Cu2SO4 [Fddd], sheet, 3 layers by rVV10 -> hole mass (harmonic mean over directions) 6.144 m_e
monoclinic ThSe$_{3}$ [P2$_{1}$/m] by rVV10 (remark: doubtful) -> hole mass (harmonic mean over directions) 2.079 m_e
monoclinic ZrPtS$_{2}$Se$_{2}$ [Pm], sheet, 2-layer stack by rev-vdW-DF2 -> hole mass (harmonic mean over directions) 0.662 m_e
In3TeSeS [Cm, No. 8], isolated sheet, 1L nanosheet by LDA (remark: doubtful) -> hole mass (harmonic mean over directions) 3.173 m_e
Mg2Ga3AlO8 [R-3m] by BLYP -> hole mass (harmonic mean over directions) 1.488 m_e
triclinic GaAl$_{2}$PSbAs [P1] by r2SCAN+rVV10 (remark: doubtful) -> hole mass (harmonic mean over directions) 0.243 m_e
monoclinic Bi$_{3}$SbTe$_{6}$ [Cm], sheet, 3-layer stack by r2SCAN+D3(BJ) -> hole mass (harmonic mean over directions) 0.442 m_e
rhombohedral ordered Si$_{0.5}$Ge$_{2.5}$N$_{4}$ [R$\bar{3}$m] by TPSS -> hole mass (harmonic mean over directions) 0.756 m_e